Crystal, Space group, Theory, Net magnetic moment [μB/atom]
magnesium nickel oxide (Mg2Ni3O5), "Immm, no. 71", r2SCAN+U, 0.0
Pd-Cu compound PdCu7, "Fm-3m, no. 225", r2SCAN, 0.0